Calculated properties

NaGaS$_{2}$ [I-42d] / strained cells' levels (r2SCAN, without spin-orbit coupling) / deformation potential E$_{def}$ of the valence band: 1.3 eV
KP [P212121] / strained cells' levels (r2SCAN, without spin-orbit coupling) / deformation potential E$_{def}$ of the valence band: 1.2 eV
Mg$_{2}$HgCdSe$_{4}$ [I-42m] / strained cells' levels (r2SCAN, without spin-orbit coupling) / deformation potential E$_{def}$ of the valence band: 1.0 eV
Ba$_{2}$InO$_{3}$I [P4/nmm] / strained cells' levels (r2SCAN, without spin-orbit coupling) / deformation potential E$_{def}$ of the valence band: 2.5 eV
chalcopyrite MgSnAs2 [I-42d] / strained cells' levels (r2SCAN, without spin-orbit coupling) / deformation potential E$_{def}$ of the valence band: 1.7 eV
RbSn$_{3}$As$_{3}$ [Pnma], temperature: 900, bands: hse06, carriers: holes, doping: 19 / strained cells' levels (r2SCAN, without spin-orbit coupling) / deformation potential E$_{def}$ of the valence band: 2.0 eV
half-Heusler TaFeSb [F-43m] / strained cells' levels (r2SCAN, without spin-orbit coupling) / deformation potential E$_{def}$ of the valence band: 1.5 eV
Bi$_{3}$InSe$_{6}$ [R3m] / strained cells' levels (r2SCAN, without spin-orbit coupling) / deformation potential E$_{def}$ of the valence band: 4.9 eV